With r2SCAN+D3(BJ), we obtain for CuAgCl8 [C2] (remark: doubtful: the cell and its end members may not have kept one structure) an enthalpy of mixing ΔH_mix from the C2/m end members AgCl4 and CuCl4 of 24.63 meV atom⁻¹.